The reaction Sb (adatom) + As (top layer) → Sb (top layer) + As (adatom) (an adatom's exchange into the top layer) on bare AlAs(110) (surface supercell of 1.36 nm²) was studied in transition-state theory on RPBE//r2SCAN+rVV10 (remark: not checked against measurements; a lower path may exist), where its log10 of the rate constant of crossing the barrier in s⁻¹ (400 °C) equals 2.4, its log10 of the rate constant of crossing the barrier in s⁻¹ (550 °C) equals 4.2 and its log10 of the rate constant of crossing the barrier in s⁻¹ (700 °C) equals 5.5.